compound, space group, method, result
B2 YAu, #221, r2SCAN+rVV10, "spin polarisation of the current, negative for the minority spin 0.00 %; root-mean-square Fermi velocity 7.44 10⁵ m/s; lowest plasma frequency of any direction 5.64 eV; resistivity times mean free path 11.9 10⁻¹⁶ Ω m²; resistivity times mean free path, along the best axis 11.9 10⁻¹⁶ Ω m²; resistivity times mean free path, along the worst axis 11.9 10⁻¹⁶ Ω m²"
Ho4PtCu3 intermetallic, #6, "r2SCAN, with independent particles", film's extinction coefficient k at 248 nm 2.10; film's refractive index n at 248 nm 1.56